Formula  Space group  Functional  Onset of direct absorption at 10 per μm [eV]  Direct absorption at 589 nm [per μm]  Efficiency of an ideal solar cell 0.5 μm thick by direct absorption [%]
RbPaO3  Pm-3m  r²SCAN shifted to the HSE06 gap  5.77  0.00  0.0